Within Boltzmann equation in PET-MAD, on a structure that the potential relaxed and DFT didn't, AgLa3SiTe7 (space group P6_3, no. 173) (temperature: 300) is found to have a coherence fraction κC/κL at 300 K (MLIP, BTE) of 13 %, a relative contribution of four-phonon processes to the scattering of heat-carrying modes at 300 K, from the Boltzmann transport equation with a machine-learned potential of 5 % and a Λ50 at 300 K (phonon BTE, MLIP) of 30.6 nm. TaWS4 (space group Pmm2, no. 25) was studied in rev-vdW-DF2, where its magnetization M equals 0.00 μB per atom. Ba2PCl (space group R-3m) was studied in an independent-particle absorption spectrum (r2SCAN, shifted to HSE06's gap), where its threshold energy hν for an absorption coefficient of 1 per micron equals 1.91 eV, its ε∞ (IPA) equals 5.20, its polarization anisotropy of the absorption onset equals 0.10 eV and its theoretical optical absorption edge minus bandgap equals 0.01 eV. Within r2SCAN meta-GGA, Ca3Sc2Ti3O12 (space group P1, no. 1) (remark: without LO-TO splitting) is found to have a highest Γ-point phonon frequency of 777 cm^-1. Within r2SCAN meta-GGA, Li2Be3Si (space group P63/mmc) is found to have a volume of 11.1 A^3/atom. Within Boltzmann equation in PET-MAD, on a structure that the potential relaxed and DFT didn't, RbYBeF6 (space group P2_1/m, no. 11) (temperature: 300) is found to have a coherence fraction κC/κL at 300 K (MLIP, BTE) of 18 %, a relative contribution of four-phonon processes to the scattering of heat-carrying modes at 300 K, from the Boltzmann transport equation with a machine-learned potential of 11 % and a Λ50 at 300 K (phonon BTE, MLIP) of 14.8 nm. Within r2SCAN, Reuss's bound at 300 K, Mo6Be2C7 (space group R-3m, no. 166) is found to have a r2SCAN Reuss-averaged bulk modulus at 300 K of 323.3 GPa. Within DFT (PBE), Cs2Pt3Se4 (space group Fmmm, no. 69) is found to have a theoretical electronic band gap of 1.29 eV.